{"formula": "ligand loss from adsorbed Ir(cyclo[C(CH₂)CHCHCHCH])(chd) to give Ir(chd)* and cyclo[C(CH₂)CHCHCHCH]* on Ir(100)", "case": "chd: 1,3-cyclohexadiene", "xc": "harmonic transition-state theory on RPBE//rev-vdW-DF2", "remark": "an adsorbate's ring lies on the surface, and has nearly left its metal; the barrier may be far too high, as the path may not begin at the reactant's lowest pose", "log10(kf/s⁻¹) at 200 °C": -1.8, "log10(kf/s⁻¹) at 300 °C": 0.6, "log10(kf/s⁻¹) at 400 °C": 2.3}
{"formula": "amorphous In-Ga oxide (In:Ga = 3:1)", "case": "In atom (bonded to 5 O; to 6 O without the defect; 2.76 Å from the defect) at interstitial H (charge +1; as a hydroxyl; nearest metals In at 2.7 Å, In at 2.7 Å, In at 2.8 Å, In at 2.9 Å and In at 3.0 Å)", "xc": "HSE06 on r2SCAN geometries", "remark": "such values missed their lab check, which had only other elements; a learned potential made the glass; includes a lasting rearrangement of the glass; the sign means little, as η is near 1", "C_Q (e²qQ/h) of ¹¹⁵In [MHz]": -238}
{"formula": "the product complex of the gas-phase protolysis RhClI2 + HI → RhI3 + HCl", "case": "singlet", "xc": "ωB97X-D3(BJ)", "Hirshfeld partial charge summed over the first reactant's atoms [e]": -0.03}
{"formula": "Ni substituting for Si at the (113) twin boundary in C54 TiSi₂", "case": "1.4 solute atoms per nm², with a the shortest axis and c the longest", "xc": "r²SCAN", "nearest-neighbour Ni–Si spacing (minimum) [Å]": 2.24, "nearest-neighbour Ni–Ti spacing (minimum) [Å]": 2.60, "Bader charge on the nickel solute [e]": -1.02, "dilation normal to the GB plane relative to the clean GB [Å]": -0.09}
{"formula": "MgO", "sg": "Fm-3m", "case": "Sc on Mg's site next to a vacancy of Mg, charge +1, spin 1, about C2v symmetry, nucleus: Mg with 6 O at 2.06 to 2.12 Å, 2.12 Å from the atom with the most spin", "xc": "DD-PBE0 on HSE06 geometries", "remark": "HSE06, which gave the structure, may spread the hole too far; the isotropic part lacks core polarization", "A_iso(²⁵Mg) [MHz]": 1.92, "²⁵Mg axial hyperfine parameter b (A∥ = a + 2b) [MHz]": 0.11}
{"formula": "amorphous SiO₂ surface with 1.4 free OH/nm²", "case": "etch step (*O)2SiF2 + HF(g) + H2O(g) → (*O)SiF3 + *OH + H2O(g) (HF breaking the Si-O back bond, with H2O as the proton's relay; once the site has reacted with 1 HF), at the Si atom initially bonded to two F (1.58, 1.58 Å) and two O (1.59, 1.61 Å), 1.61 Å bond cleaved, 1.45 nm² surface cell", "xc": "RPBE//r2SCAN+rVV10", "remark": "r2SCAN+rVV10 missed its lab check on barriers; one patch of a glass that a learned potential made; one site of one small amorphous model; the surface is metastable, as it has a lower form", "activation energy Ea with respect to the adsorbed reactant state [eV]": 1.64, "transition state energy ETS referenced to the free reactants [eV]": 0.99, "reverse activation energy relative to the adsorbed products [eV]": 1.79}
{"formula": "amorphous 2:3:1 indium-gallium-zinc oxide", "case": "Ga atom (neighbours O at 1.90, 1.91, 1.92, 1.98, 2.18 and 2.28 Å; nearest metal In at 2.93 Å; 2.86 Å from the defect) at interstitial H (charge +1; as a hydroxyl; nearest metals Ga at 2.4 Å, Ga at 2.5 Å, In at 2.7 Å, Ga at 2.9 Å and Ga at 3.0 Å)", "xc": "HSE06 on r2SCAN geometries", "remark": "such values missed their lab check; a learned potential made the glass; the sign means little, as η is near 1", "C_Q(⁷¹Ga) [MHz]": 19.8, "electric field gradient asymmetry parameter": 0.98}
{"formula": "Hf at the Σ5 (001) twist grain boundary in fcc Cu", "case": "one solute atom per 0.64 nm²", "xc": "r²SCAN", "remark": "this method missed its lab check; may depend strongly on the coverage", "segregation energy at the most stable site, relative to a substitutional site in bulk Cu (negative = favorable segregation) [eV]": -0.75}
{"formula": "reactant complex of the gas-phase silylation WH2Cp2 + Si2Cl6 → WH(SiCl3)Cp2 + SiHCl3", "case": "multiplicity = 1", "xc": "ωB97X-D3(BJ)", "entropy difference ΔS vs. free reactants (298 K, 1 bar) [J/(mol K)]": -175.0, "Hirshfeld partial charge summed over the first reactant's atoms [e]": -0.03}
{"formula": "t-zirconia", "case": "Co replacing Zr", "xc": "r2SCAN with HSE06 band edges", "remark": "such peaks were too low in GaN; this method missed its lab check on levels", "luminescence peak if a centre of charge -1 captures an electron radiatively [eV]": 2.24}
{"formula": "monoclinic hafnium oxide", "case": "Ir interstitial defect, charge 0, spin 1/2, about C1 symmetry, nucleus: O with 3 Hf at 2.05 to 2.18 Å and 1 Ir at 2.47 Å, 2.47 Å from the atom with the most spin", "xc": "HSE", "remark": "this charge is never the stable one", "¹⁷O Fermi contact term [MHz]": -71.7, "anisotropic part b of the ¹⁷O hyperfine interaction (A∥ = a_iso + 2b) [MHz]": -22.2, "Voronoi atomic spin population ρ [electrons]": 0.147, "s-projected spin magnetization within the atom's PAW sphere [electrons]": 0.009, "integrated p spin density inside the atomic PAW sphere [electrons]": 0.109}
{"formula": "beta-gallium oxide", "case": "Zr-H pair (Zr_Ga–Hᵢ), charge 0, at a 6-fold site of Ga, Cs symmetry, local vibrational mode: the highest of 3", "xc": "r²SCAN", "ν_harm [cm^-1]": 1514, "harmonic vibrational frequency (80-site supercell, single k-point) [cm^-1]": 1528, "ω_harm (defect H → D) [cm^-1]": 1101}
{"formula": "bare θ-TaN(0001), ending in Ta", "case": "surface Ta atom (bonded to 3 N, and to F of the adsorbate; 0.1 Å above the adsorbate-free surface's top heavy atom; one of 5 alike) beside reacted MoF6 (split into F4Mo (on Ta) and 2 × F (on Ta)), adsorbate coverage of 1.12 per nm²", "xc": "PBEsol ΔSCF on r2SCAN+rVV10 geometries", "remark": "its lab check passed, but had no case like this; the surface is metastable, as it has a lower form; other products may be lower", "XPS chemical shift of Ta 4f7/2 from the substrate component [eV]": -0.30}
{"formula": "gas-phase proton-transfer ligand exchange between CrO₂Cl₂ and (CH₃)₃CNH₂ forming CrO₂((CH₃)₃CNH)Cl + HCl", "xc": "ωB97M-V//ωB97X-D3(BJ)", "remark": "this method missed its lab check on activation energies", "activation enthalpy ΔH‡ at 298 K for the singlet pathway from isolated reactants [kJ mol⁻¹]": 38.6}
{"formula": "Y/W co-doped tetragonal HfO₂ (P42/nmc) with 12.5% Y and 6.25% W on the cation sites", "case": "σ = 0, single SQS configuration, Hf₂₆Y₄W₂O₆₄", "xc": "HSE06 on r2SCAN+rVV10 geometries", "remark": "the same calculation in r2SCAN+rVV10 missed its lab check; the tetragonal cell is distorted, and is tetragonal only on average", "energy relative to the polar orthorhombic Pca2_1 phase [meV per formula unit]": -6.4}
{"formula": "amorphous 2:1:2 indium-gallium-zinc oxide", "case": "Zn atom (bonded to 4 O; 3.88 Å from the defect) at an O vacancy with one H 2.2 Å away (charge -1; as H on metal; the missing O was bonded to 3 In and 1 Ga; the metals nearest to the vacant site are Ga at 1.6 Å, In at 2.2 Å, In at 2.5 Å, In at 2.5 Å and Ga at 3.4 Å)", "xc": "r²SCAN", "remark": "such values missed their lab check; a learned potential made the glass; it may ionize in a larger cell; metals trap two of the electrons, and in HSE06 such forms are almost never as stable as charge +1", "⁶⁷Zn quadrupolar coupling constant C_Q [MHz]": 17.6, "electric field gradient asymmetry parameter": 0.82}
{"formula": "reaction Ru(acac)2(CO)2* → Ru(acac)(CO)2* + acac* on Al-terminated RuAl(100) precovered with 2.5 CH3 per nm²", "case": "1.61 nm² cell, acac: acetylacetonate", "xc": "optB88-vdW//rev-vdW-DF2", "remark": "the same calculation in rev-vdW-DF2 missed its lab check on clean surfaces' barriers; any barrier to entering the layer is left out", "energy of the activated complex relative to the reactant in the gas phase [eV]": -3.87}
{"formula": "reaction 2 Ni(PF3)4(g) + 3 Al(CH3)3(g) → Ni2Al3(s) + 8 PF3(g) + 9/2 C2H6(g)", "xc": "ωB97M-V with measured sublimation enthalpies and rev-vdW-DF2's formation energy of the solid", "remark": "this method missed its lab check", "reaction enthalpy ΔH at T = 298 K [eV]": -2.94}
{"formula": "amorphous 3:2:1 indium-gallium-zinc oxide", "case": "O atom (bonded to 2 In and 2 Zn; to 3 In and 1 Zn without the defect; 2.80 Å from the defect) at interstitial H (charge -1; as a hydroxyl; nearest metals Ga at 2.3 Å, Zn at 2.6 Å, In at 2.7 Å, Ga at 2.7 Å and Ga at 3.0 Å)", "xc": "HSE06 on r2SCAN geometries", "remark": "such values missed their lab check; a learned potential made the glass; it may ionize in a larger cell; metals trap two of the electrons, and in HSE06 such forms are almost never as stable as charge +1", "¹⁷O C_Q [MHz]": 2.92}
{"formula": "amorphous 1:1:2 indium-gallium-zinc oxide", "case": "Zn atom (bonded to 4 O; 3.60 Å from the defect) at an O vacancy (charge +2; the missing O was bonded to 1 Ga and 3 Zn; nearest metals Zn at 2.1 Å, Zn at 2.3 Å, Ga at 2.9 Å, Zn at 2.9 Å and Zn at 3.4 Å)", "xc": "r²SCAN", "remark": "not checked against measurements; a learned potential made the glass; without the cell's charged background, about 0.2 eV higher per unit of positive charge; with the core hole its sign may differ", "initial-state chemical shift of the Zn 1s binding energy from its mean in the defect-free film [eV]": 0.11, "Zn 1s binding energy shift in the initial-state approximation, relative to the same atom without the defect [eV]": -0.03}
{"formula": "clean Ru(0001)", "case": "surface Ru atom (bonded to 9 Ru, and to O of the adsorbate; 0.1 Å above the adsorbate-free surface's top heavy atom) beside intact adsorbed Hf(MeCp)2Me(OMe), adsorbate coverage of 0.63 per nm²", "xc": "r2SCAN+rVV10", "remark": "partly dissociated, with a bond stretched by over 18%; at best metastable, as a reacted form is lower", "minimum Ru–Ru bond length [Å]": 2.60, "maximum Ru–Ru bond length [Å]": 2.89, "surface–adsorbate Ru–O bond length [Å]": 2.17}
{"formula": "zinc-blende GaAs", "sg": "F-43m", "case": "interstitial Ru, net spin 0 μB at charge +2 and 1 μB at charge +1", "xc": "HISS", "remark": "such values missed their lab check", "reorganisation energy λ for q = +2, starting at the q = +1 equilibrium geometry [eV]": 0.22, "SHR in charge state +2, from the geometry of charge state +1": 15, "effective phonon energy ħΩ in charge state +2, along the +2/+1 configuration coordinate [meV]": 14, "reorganisation energy λ for q = +1, starting at the q = +2 equilibrium geometry [eV]": 0.20, "SHR in charge state +1, from the geometry of charge state +2": 14, "effective phonon energy ħΩ in charge state +1, along the +2/+1 configuration coordinate [meV]": 14}
{"formula": "clean Al(111)", "case": "band of the symmetric Al-Mo stretch of Mo bonded to four Al and four Cl (mixed with the motion of the slab's own bonds; Al-Cl stretch of Cl bonded to Al and Mo; one mode per cell) at the reacting site before the step MoCl4* → MoCl3* + Cl* (earlier: MoCl5 dissociates at its bond to Cl), in-plane cell area of 1.1 nm²", "xc": "r2SCAN+rVV10", "remark": "such values missed their lab check in r2SCAN+rVV10", "ν̃_harm [cm^-1]": 337}
{"formula": "β-silicon nitride", "sg": "P6₃/m", "case": "C-Hf pair (C_Si–Hf_Si), charge -3, spin 1/2, about C1 symmetry, nucleus: C with 2 N at 1.38 to 1.42 Å and 1 Si at 1.93 Å, part of the defect and with the most spin", "xc": "r2SCAN on HSE06 geometries", "Voronoi atomic spin population ρ [electrons]": 0.528}
{"formula": "a bilayer of ZrSSe (Se-Zr-S from the bottom) on ZrSSe (S-Zr-Se from the bottom) sliding from AbC AcB to AbC BaC stacking", "case": "sites lettered from the bottom, anions in capitals", "xc": "optB86b-vdW", "remark": "not checked against measurements; sensitive to the choice of valence shells", "Eb [meV/Å^2]": 21.61, "barrier height along the sliding path [meV per unit cell]": 13.84, "interlayer sliding barrier per unit area [meV/Å^2]": 1.162, "critical shear stress for interlayer sliding [MPa]": 273}
{"formula": "Si₂H₆* → 2 SiH₃* reaction on silicon-terminated tetragonal MoSi₂(112) precovered with 19.4 molybdenum atoms per nm²", "case": "in-plane cell area 1.24 nm²", "xc": "r2SCAN+rVV10//rev-vdW-DF2", "remark": "the same calculation in rev-vdW-DF2 missed its lab check on clean surfaces' barriers; the surface itself rearranges; the layer rearranges into a lower form than its reference; an adsorbed state may be short-lived; it may split as it lands; the path may rise further; only an estimate, as no saddle converged; further bonds break past the saddle", "activation barrier relative to the adsorbed reactant [eV]": 0.12}
{"formula": "hydroxylated wurtzite ZnO(101̄0) with 3.0 on-top OH, 3.0 μ-OH and 3.0 H₂O per square nanometre", "case": "Zr atom (in Cl3Zr; bonded to 3 Cl, and to 3 O of the surface) of the adsorbed product of the step O-H* + ZrCl4 → O-ZrCl3* + HCl, adsorbate coverage of 0.75 per nm²", "xc": "r2SCAN on r2SCAN+rVV10 geometries", "remark": "the product may have lower forms; less sure, as electrons probably drifted into a level that the hole pulls down", "Q_Bader of Zr (final state, incl. core-hole charge) [e]": 2.52, "core-hole-induced increase in the adsorbate's Bader electron count (overestimates CT)": 0.50}
{"formula": "gaseous MnCp(NH2)", "case": "name: amido(cyclopentadienyl)manganese", "xc": "binary-encounter-Bethe (BEB) theory on G0W0 levels//ωB97X-D3(BJ)", "remark": "not checked against measurements", "rate coefficient for ionization by electron impact (Maxwell–Boltzmann distribution, k_BT_e = 2 eV) [m³/s]": 8.9e-16, "rate coefficient for ionization by electron impact (Maxwell–Boltzmann distribution, k_BT_e = 3 eV) [m³/s]": 5.6e-15, "rate coefficient for ionization by electron impact (Maxwell–Boltzmann distribution, k_BT_e = 5 eV) [m³/s]": 3e-14, "rate coefficient for ionization by electron impact (Maxwell–Boltzmann distribution, k_BT_e = 10 eV) [m³/s]": 1.4e-13}
{"formula": "the gas-phase dissociative electron attachment e⁻ + TiCl3(Me-amd) → TiCl3⁻ + Me-amd", "case": "Me-amd: N,N'-dimethylacetamidinato", "xc": "ωB97M-V//ωB97X-D3(BJ)", "remark": "not checked against measurements", "thermochemical threshold at 0 K [eV]": 1.17}
{"formula": "formation of IrH₂(CH₂CHCH₂)(CO)₃ from Ir(CH₂CHCH₂)(CO)₃ and H₂ by gas-phase oxidative addition", "xc": "PBE0-D3(BJ) on a saddle from the learned potential OrbMol-v2", "remark": "not checked against measurements; DFT didn't confirm this saddle", "electronic energy of the transition structure in step 1 of the 2-step singlet mechanism referenced to the isolated reactants [kJ mol⁻¹]": 60.9, "electronic energy of the transition structure in step 2 of the 2-step singlet mechanism referenced to the isolated reactants [kJ mol⁻¹]": 50.9}
{"formula": "tantalum carbide", "sg": "Fm3̄m", "case": "Fe interstitial defect", "xc": "r²SCAN", "QTAIM atomic charge q(Fe) [e]": 0.17, "local magnetic moment on Fe [μ_B]": 0, "relaxation volume ΔV_rel [Å³]": 15.5, "nearest Fe–C separation [Å]": 1.93, "nearest Fe–Ta separation [Å]": 2.26}
{"formula": "second intermediate in the aqueous cleavage of the Ge-Ge bond of GeH2(OH)-GeH3 (a cluster model of germanium) by water (helped by NH3)", "case": "3 further explicit waters, etchant at 1 mol/L, associative path; at this point: with the bond broken and a new group on the center", "xc": "B3LYP-D4/C-PCM", "distance between the central Ge and the leaving Ge [Å]": 4.353}